Simulation summary

compound & space group & method & result \\
\hline
Li2Ag2Al & C2/m & r²SCAN & mean Bader basin volume (Li) 3.6 Å³; mean Bader basin volume (Ag) 27.4 Å³; mean Bader basin volume (Al) 16.4 Å³ \\
ZrNb3Ga2C2 & P3m1 & r²SCAN & mean Bader basin volume (Zr) 13.6 Å³; mean Bader basin volume (Nb) 13.9 Å³; mean Bader basin volume (Ga) 20.5 Å³; mean Bader basin volume (C) 11.9 Å³ \\